Formula & Symmetry & Case & experiment & Theory & Shear modulus [GPa] & E [GPa] \\
\hline
BaPt$_{2}$Zn$_{3}$ & P6/mmm & - & - & r2SCAN & 34 & 90 \\
zinc-blende CdTe & F-43m & - & shear modulus 14.2 GPa, Young's modulus 35.9 GPa (ceramic, 298 K, hot pressed) & r2SCAN+rVV10 & 14 & 37 \\
Pd$_{2}$Sn$_{3}$Bi & R3m & - & - & r2SCAN & 17 & 48 \\
Tl$_{3}$SbSe$_{3}$ & P2$_{1}$3 & - & - & r2SCAN+rVV10 & 10 & 27 \\
TbAgZn & Pnma & - & - & PBE & 17.5 & 48 \\
Th$_{3}$B$_{2}$C$_{3}$ & P2/m & - & - & r2SCAN & 81 & 200 \\
MgBeSi & P6$_{3}$/mmc & - & - & r2SCAN & 53 & 129 \\
Sc$_{2}$Be$_{17}$ & R$\bar{3}$m & - & - & PBE & 128 & 279 \\
Al4CO4 & Cmc21 & - & - & r2SCAN & 66 & 172 \\
LiTlPo & P6$_{3}$mc & - & - & r2SCAN+rVV10 & 13 & 34 \\
Cs$_{2}$Te & Pnma & - & - & r2SCAN+rVV10 & 5 & 12 \\
Gd$_{2}$UHfN$_{4}$ & R3m & - & - & r2SCAN & 123 & 304 \\
güggenite (Cu$_{2}$MgO$_{3}$) & - & - & - & PBE & 52 & 132 \\
CsPdCl$_{3}$ & Ibam & - & - & r2SCAN+rVV10 & 7 & 18 \\
EuIn2As2 & P63/mmc & - & - & r2SCAN+rVV10 & 32 & 80 \\
clinopyroxene MgGeO$_{3}$ & C2/c & - & - & r2SCAN & 74 & 186 \\
Pa$_{2}$OsAs & R$\bar{3}$m & - & - & r2SCAN & 35.6 & 97.7 \\
Pd3Ga & I4/mmm & - & - & PBE & 28.3 & 80 \\
VReB$_{2}$ & I4$_{1}$md & - & - & PBE & 209 & 517 \\
BePdF$_{6}$ & P$\bar{1}$ & - & - & r2SCAN+rVV10 & 24 & 57 \\
KNi4Be2As2 & I4/mmm & - & - & r2SCAN & 36 & 93 \\
CaCo$_{2}$B$_{2}$ & Fddd & - & - & PBE & 68.9 & 179 \\
A15 Mo$_{3}$Ir & - & - & - & r2SCAN & 118 & 313 \\
MnRhIr$_{2}$O$_{5}$F$_{3}$ & Pmn2$_{1}$ & - & - & r2SCAN+U & 68 & 180 \\
CoO(OH) & R3m & - & - & r2SCAN+U & 67.8 & 177 \\
Pt$_{2}$TiO$_{6}$ & P4$_{2}$/mnm & non-spin-polarized & - & r2SCAN+U & 85.1 & 230 \\
SrCaCo4As4 & Cmmm & - & - & r2SCAN & 32 & 82 \\
imiterite (Ag2HgS2) & P21/c & - & - & r2SCAN & 13 & 37 \\
ReO3 & P6322 & - & ReO3 (cubic, Pm-3m): shear modulus 125.76 GPa (293 K, Hill average from single-crystal elastic constants, resonance) & PBE & 113 & 279 \\
Na2SiSe3 & C2/m & - & - & r2SCAN & 6 & 15 \\
RbRu$_{2}$GeAs & I4mm & - & - & r2SCAN & 27 & 66 \\
ordered Ba$_{0.5}$Ca$_{0.5}$Cu$_{4}$ & P6/mmm & - & - & r2SCAN & 21.5 & 56.9 \\